Calculated properties

formula & space group & system & theory & remark & result \\
\hline
2H-tungsten diselenide & - & Re_W, spin-polarized, total moment 0 μB at charge state +1 and 1 μB at charge state 0 & HISS & probably too deep; this method missed its lab check & transition level above valence band (+1/0) 1.00 eV; transition level below conduction band (+1/0) 0.53 eV \\
uncovered (100) face of Si0.5Ge0.5, reconstructed into asymmetric dimers with primitive (2×2) periodicity & - & O atom (bonded to 2 Si of the surface) of reacted RuO4 (split into ORu (on Ge and Si), 2 × O (on Ge and Si) and O (on Si)), coverage 0.82 × 10¹⁴ cm⁻² & r2SCAN+rVV10 & one random arrangement of the alloy; other products may be lower & shortest bond length O-Si (to the surface) 1.63 Å; longest bond length O-Si (to the surface) 1.66 Å; height above the adsorbate-free surface's top heavy atom 0.1 Å \\
bilayer of H-MoSTe (Te-Mo-S from the bottom) on MoSe2 sliding from AbA BcB to AbA CaC stacking & - & anion positions in capital letters, lowest plane first, strained to remove the lattice mismatch & DFT-LDA & not checked against measurements & lattice constant 3.268 Å; change in the electrostatic potential step (vacuum above minus below) 98.8 mV; switchable 2D polarization (half the magnitude of the change in the vertical dipole per area) 0.437 pC/m; sliding barrier (out of AbA CaC stacking) 24.20 meV per unit cell; sliding barrier per area (out of AbA CaC stacking) 2.617 meV/Å²; sliding barrier (out of AbA BcB stacking) 13.64 meV per unit cell \\
a-Al2O3-coated a-InGaZnO4 & - & O atom (bonded to 3 Al at 1.75 to 2.01 Å; 3.2 Å from the defect's centre; 3.0 Å into the amorphous Al2O3 from the interface) at an O vacancy with added S (charge +2; 5.6 Å into the amorphous Al2O3 from the interface) in a stack & HSE06 ΔSCF & atoms' shifts narrowly missed their lab check; one small model of the interface; includes a wider rearrangement of the stack & core-level O 1s binding-energy shift (relative to the same atom without the defect) 0.48 eV \\
aqueous-phase scission of the tin–oxygen bond in Sn(OH)2F-OSn(OH)3 (a molecular model for SnO2) by H3PO4 & - & 3 extra explicit H2O, [etchant] = 1 M, incoming ligand coordinates to the metal first & LC-ωPBE-D3(BJ)/SMD//B3LYP-D4 & this method missed its lab check; the change with temperature is unreliable; rough, as its top isn't a saddle; the metal has fewer neighbors than in many solids, so may react far more easily than its film; the metal may hold too few waters; ωB97M-V's barriers on metals are below measured ones; forms with a further bridge, which can be much lower, were left out & log10 of the Eyring rate per bond in s⁻¹ (80 °C, 1 mol/L of etchant) 4.2; log10 of the Eyring rate per bond in s⁻¹ (160 °C, 1 mol/L of etchant) 5.8 \\
ZnO (zinc oxide) & - & Pt_i & hybrid DFT (HSE06) & a lower state may be missing; spin-orbit coupling matters here, and is left out; less sure for a partly filled d or f shell; the host's gap may be too narrow; this method missed its lab check & transition level above valence band (+2/+1) 0.81 eV; transition level below conduction band (+2/+1) 1.73 eV; transition level above valence band (+1/0) 1.52 eV; transition level below conduction band (+1/0) 1.03 eV \\
GaAlAs2 (P-4m2) with Zn on 12.5% of the Ga sites (1.4×10²¹ cm⁻³) & - & ordered alloy, periodic array of neutral dopants, at the undoped r2SCAN lattice, no spin-orbit coupling & HSE06 on r2SCAN geometries & not checked against measurements & shift on doping of the lowest level into which the conduction band edge splits 0.053 eV; spectral weight of the lowest level into which the conduction band edge splits 50 %; shift on doping of the second-lowest level into which the conduction band edge splits 0.288 eV; spectral weight of the second-lowest level into which the conduction band edge splits 46 % \\
amorphous In-Ga-Zn oxide (In:Ga:Zn = 1:3:2) & - & O atom (of a hydroxyl; neighbours Ga at 1.87 Å (which has 4 O), In at 2.20 Å (5 O); H at 0.975 Å; 0.97 Å from the defect) at interstitial H (charge +1; as a hydroxyl; nearest metals Ga at 2.4 Å, In at 2.6 Å, Ga at 2.7 Å, Zn at 2.9 Å and Ga at 3.2 Å) & DFT (r2SCAN) & such values missed their lab check; a learned potential made the glass & quadrupole coupling C_Q of ¹⁷O -6.21 MHz; field-gradient asymmetry η 0.78 \\
ordered Ga0.5Al0.5Sb & P-4m2 & Ba_Ga, ordered compound, μi set to the pure elements & hybrid DFT (HSE06) & not checked against measurements & formation energy with Fermi level in mid gap 0.93 eV; most stable charge with Fermi level in mid gap -1 e; formation energy with Fermi level at valence band top (charge 0) 1.13 eV; formation energy with Fermi level at valence band top (charge -1) 1.47 eV \\
(2×1)-reconstructed Ge(100) surface with each dimer capped by one SH and one H and all SH on the same side of the row & - & band of the Ge-S stretch of SH bonded to Ge (3 modes per cell) at the reacting site before the step S-H* + Hf(NMe2)4 → S-Hf(NMe2)3* + HNMe2, lateral cell size 1.3 nm² & DFT (PBEsol) & not checked against measurements; rough, from few k-points & infrared intensity (per cell, summed over both in-plane directions) 26 km/mol \\
SiO2(101) surface (α-cristobalite) bearing 4.9 OH/nm² as single silanols & - & reaction O-AlH2(NMe3)* + O3 → O-AlH(NMe3)(OOOH)* (oxidant's insertion; following O-H* + AlH3(NMe3) → O-AlH2(NMe3)* + H2; the grafted Al is bonded to one O of the surface), 1.63 nm² slab cell & r2SCAN+rVV10 & - & length of the new Al-O bond in the product 1.78 Å; length of the new H-O bond in the product 0.98 Å \\
TiSi2 (titanium disilicide) & Cmcm & (100) cleavage, C49 structure (a < c < b), atoms of the cut plane divided between the halves, one face ending in 1 Ti and 1 Si per cell, the other in 1 Ti and 3 Si per cell & RPBE on rescaled r2SCAN geometries & not checked against measurements & relaxed work of separation (both faces together, in the 1×1 cell) 3.53 J/m² \\